Calculated properties

beta-Si3N4 (0001) surface, 6.0 NH2/nm² + 6.0 NH/nm², reaction N-H* + Ni(iPr-amd)2 → N-Ni(iPr-amd)* + HiPr-amd (first ligand exchange; iPr-amd = N,N'-diisopropylacetamidinato), 1.50 nm² cell by r2SCAN+rVV10 => zero-point vibrational contribution to the activation energy out of the adsorbed precursor state -0.16 eV, zero-point correction to ETS, with the separated reactants as the zero of energy -0.12 eV, zero-point energy correction to the adsorption energy before reaction 0.04 eV, zero-point vibrational energy (ZPVE) correction to the reaction energy between separated reactants and separated products 0.01 eV
non-crystalline In-Zn oxide of metal composition In:Zn = 1:1, In atom (bonded to 6 O; 3.31 Å from the defect) at interstitial H (charge -1; as a hydroxyl; nearest metals Zn at 2.3 Å, Zn at 2.5 Å, In at 2.8 Å, Zn at 3.3 Å and In at 3.3 Å) by LAK on r2SCAN geometries (remark: such values missed their lab check, which had only other elements; a learned potential made the glass; it may ionize in a larger cell; metals trap two of the electrons, and in HSE06 such forms are almost never as stable as charge +1) => ¹¹⁵In C_Q -83 MHz
cubic Y2O3 (Ia-3), Al on Y's site next to Hf on Y's site, charge 0, spin 1/2, on the Y site with 6 O at a mean 2.28 Å and the Y site with 6 O at a mean 2.28 Å, about C1 symmetry, nucleus: O with 1 Hf at 2.08 Å and 3 Y at 2.27 to 2.33 Å, 4.16 Å from the atom with the most spin by DD-PBE0 on HSE06 geometries => isotropic hyperfine parameter a for ¹⁷O -14.8 MHz, uniaxial hyperfine constant b of the oxygen-17 nucleus (A∥ = a + 2b) -2.48 MHz, e²qQ/h for ¹⁷O -0.89 MHz, ∫(ρ↑ − ρ↓) dV over the atom's Voronoi cell 0.055 electrons
4H-SiC, Ti_Si-C_i, 4H polytype, charge +1, spin 1/2, on the quasi-cubic site of Si, about Cs symmetry, nucleus: Ti with 6 C at 1.98 to 2.59 Å, part of the defect, 2.31 Å from the atom with the most spin by HSE (remark: transition-metal guests' couplings missed their lab check; this charge is never the stable one; the orbital term is left out, and may be large) => ⁴⁷Ti anisotropic hyperfine coupling b (A∥ = a + 2b) 4.36 MHz
hexagonal La2O3 (P-3m1), Ge on La's site next to Si on La's site, charge -1, spin 1/2, about C1 symmetry by DD-PBE0 on HSE06 geometries (remark: this charge is never the stable one) => net spin magnetization summed over all Ge sites 0.51 electrons, net spin magnetization summed over all La sites 0.17 electrons, net spin magnetization summed over all O sites 0.31 electrons, net spin magnetization summed over all Si sites 0.00 electrons
InGaZnO4, O primary knock-on atom (PKA), layered, Ga/Zn-ordered structure, axes b < a < c, bonded to 3 In and 1 Zn, 182-atom cell at 0 K, kicked about 3° off [001], 60° from pointing at a bonded neighbour, on a line that passes 1.7 Å from the Zn atom 4.1 Å ahead, one trajectory after a recoil of 14.3 eV by r2SCAN molecular dynamics => final PKA displacement 3.4 Å
non-crystalline In-Zn oxide of metal composition In:Zn = 1:2, In atom (bonded to 6 O at 2.10 to 2.51 Å), defect-free, quenched sample 6 by r²SCAN (remark: such values missed their lab check, which had only other elements; a learned potential made the glass; the sign means little, as η is near 1) => ¹¹⁵In C_Q -236 MHz, asymmetry parameter η of the electric field gradient tensor 0.97
a-InGaZnO (In:Ga:Zn = 2:1:3), Zn atom (bonded to 4 O; 3.57 Å from the defect) at an O vacancy (charge 0; the missing O was bonded to 2 In and 2 Zn; nearest metals Zn at 1.4 Å, In at 1.8 Å, Zn at 1.9 Å, In at 2.5 Å and In at 3.5 Å) by LAK on r2SCAN geometries (remark: such values missed their lab check; a learned potential made the glass) => ⁶⁷Zn NMR quadrupolar coupling parameter C_Q -18.8 MHz
ferroelectric LiTaO3 (R3c), Pt on Ta's site by HSE (remark: spin-orbit coupling matters here, and is left out; less sure for a partly filled d or f shell; a charge may not be stable; the host's gap is unsure) => charge-state transition level (2+/1+) referenced to the VBM 1.16 eV, charge-state transition level (2+/1+) under the CBM 4.27 eV, charge-state transition level (1+/0) referenced to the VBM 1.34 eV, charge-state transition level (1+/0) under the CBM 4.09 eV, charge-state transition level (0/1-) referenced to the VBM 1.52 eV, charge-state transition level (0/1-) under the CBM 3.91 eV
single Al adatom on 3% biaxially tensile-strained Rh(111) by GGA-PBEsol => dTS(ad–Rh), shortest, lowest-barrier hop 2.33 Å, saddle-point height over the outermost atom of the clean surface, lowest-energy hopping path 1.76 Å, q_Bader(TS), lowest-barrier hop 1.16 e, unsigned Hirshfeld spin moment of the adatom in the transition state for the easiest hop 0.00 μB
polar orthorhombic (Pca21) Hf0.5Zr0.5O2 with Al on 6.25% of the cation sites, Ti on 3.12% of the cation sites and compensating vacancies on 1.56% of the O sites, stress-free, one quasi-random Zr15Hf14Al2TiO63 cell, uniform polarization reversal with the polar and spacer layers swapping roles by r2SCAN+rVV10 (remark: not checked against measurements) => ΔEsw (switching barrier) 37.8 meV per formula unit, total energy change on polarization reversal with the dopant configuration frozen 21.2 meV per formula unit, switched charge density along c divided by two (Ps) 41.4 μC/cm2
alpha-quartz SiO2, Al_Si-Sn_Si, net spin 2 μB at charge +1 and 1 μB at charge 0, in a metastable form at charge 0 by r²SCAN (remark: one charge would lose its carrier to a band; depends on the cell's size; from an extrapolated curve; such values missed their lab check) => lattice relaxation energy in charge state +1, starting from the relaxed structure of charge state 0 0.39 eV, dimensionless Huang–Rhys coupling constant S for the defect relaxing in charge state +1 from its charge 0 geometry 7.1